orthorhombic V6RuRh (Cmmm, no. 65) by r2SCAN → mean Bader atomic volume of vanadium 11.2 Å3, mean Bader atomic volume of ruthenium 19.0 Å3, mean Bader atomic volume of rhodium 19.1 Å3
orthorhombic TaCoRuPt (Pmmm, no. 47) by r2SCAN → mean Bader atomic volume of tantalum 12.2 Å3, mean Bader atomic volume of cobalt 11.1 Å3, mean Bader atomic volume of ruthenium 15.4 Å3, mean Bader atomic volume of platinum 18.0 Å3